Computed values

Formula	Space group	Method	Remark	me* [m_e]
Ba3GeO5	P-43m	rVV10	-	0.39
NaLiTiTeO6	R3	GGA-PBEsol	doubtful	0.89
HgZn3Te4	Cm	r²SCAN	-	0.09
Mg2Zn3HgO6	C2	GGA-PBEsol	-	0.20
MgCdHgSe3	Cm	r²SCAN	-	0.11
AgAuPbO2	C2/c	r²SCAN	-	0.44
BaCaCdP2	Cmc2_1	mBEEF	-	0.40
Sr6GeO8	Fm-3m	r²SCAN	-	0.39
CaPdO3	P6_322	r2SCAN+D3(BJ)	doubtful	2.10
In2Ga3BAs6	Pmm2	r²SCAN	-	0.05
LiBSnO4	I-4	GGA-PBEsol	-	0.54
Ni2NbPO7	Cm	r²SCAN	not the ground state; doubtful	2.31
CaTl2SnSe4	I-42m	r²SCAN	-	0.59
Mg3ZnSeTe3	Cm	HSE	-	0.18
CsRbK2Au2Sb2	Pm	DFT-LDA	-	0.38
CsHBrI	Pm	MVS	doubtful	0.53
Ga5As4Sb	I-4m2	r2SCAN+D3(BJ)-ATM	-	0.05
Be4CdTe5	I-4m2	GGA-PBEsol	-	0.38
Li2AcBSe4	I-42m	AK13	-	0.50
HfZr4Se10	P-3m1	r2SCAN+rVV10	-	0.53
wolframite-type gallium orthotantalate	-	GGA-PBEsol	-	0.90
MgCdZn2Te2Se2	C2	MGGAC	-	0.18
K2CdGeSe4	I-4	DFT-LDA	-	0.24
zirconium orthogermanate	I4_1/amd	GGA-PBEsol	-	0.57
ZrOHI	R-3m	r2SCAN+D3(BJ)	-	1.18
ZnCd3O8	R-3	r2SCAN+rVV10	-	1.39
trititanium tetranitride	C2/m	GLLB-SC	-	0.79
Ag2In2Zr2TeSe5	Pm	r²SCAN	-	0.96
LiCa2AlO4	I-42m	TASK	-	0.53
Ba3Al2WO9	P-3m1	r2SCAN+D3(BJ)	doubtful	1.41
Ga3AlBN5	R3m	HISS+SOC	-	0.32
BaMg2SbBi	P3m1	r²SCAN	-	0.33